{"formula": "K2HfCl2I4", "sg": "C2/m", "case": "+2.4% strain applied along the [001] axis", "xc": "GW (G₀W₀@r²SCAN)", "calculated smallest valence-to-conduction band gap at the same k-point [eV]": 4.400}
{"formula": "GaBrI2", "sg": "C2/m", "xc": "HSE06+D3", "distance from iodine to the closest atom in its first coordination shell [Å]": 2.472, "distance from iodine to the furthest atom in its first coordination sphere [Å]": 2.481}
{"formula": "PtCuNi2", "sg": "P4/mmm", "xc": "MACE-MPA-0 (machine-learned potential)", "cell volume per atom [Å³/atom]": 12}
{"formula": "Ag2HgSnS4", "sg": "I-42m", "case": "+0.5% strain applied along the [001] axis", "xc": "MACE-MPA-0 (machine-learned potential)", "remark": "without LO-TO splitting", "highest Γ-point phonon frequency [cm-1]": 299}
{"formula": "Sc2SSe2", "sg": "Immm", "case": "under biaxial strain of +3% in the (001) plane, other dimensions fixed", "xc": "MS0", "E_strain [meV atom⁻¹]": 19.09, "direction-averaged in-plane stress σ_ip (positive for tension) [GPa]": 4.516}
{"formula": "PdTe2", "sg": "Pa-3", "xc": "PBEsol", "remark": "doubtful: the k-mesh, or the interpolation on it, may be too coarse", "α_V/3 (300 K) [×10⁻⁶ K⁻¹]": 11.19, "Grüneisen parameter at 300 K": 1.714, "measured": "PdTe2 (Cd(OH)2 (C6) type, P-3m1): linear thermal expansion coefficient 30 10⁻⁶/K (along c, 293 to 557 K, high-temperature X-ray diffraction)"}
{"formula": "ZrMn2O6", "sg": "P-31m", "case": "under 10 GPa", "xc": "r2SCAN", "remark": "not the ground state", "calculated bandgap [eV]": 2.2}
{"formula": "Ti3Co2Cu", "sg": "P4/mmm", "case": "under biaxial strain of +3% in the (001) plane, other dimensions fixed", "xc": "EAM (force field)", "minimum optical phonon frequency ω_min at the Γ point (imaginary modes negative) [cm-1]": 115.7}